Crystal, Space group, Method, Result
ordered CdS0.75Te0.25, No. 8, HSEsol+SOC, minimum optical phonon frequency ω_min at the Γ point (imaginary modes negative) 33.12 cm^-1
Mo3Nb, No. 71, HSE, bulk modulus K 261 GPa